Computed values

With PBE+D3(BJ), we obtain for ordered SnMoS$_{3.5}$Se$_{0.5}$ (Pm) an electronic density of states near the Fermi level (within about 0.4 eV) of 0.353 states/eV per atom.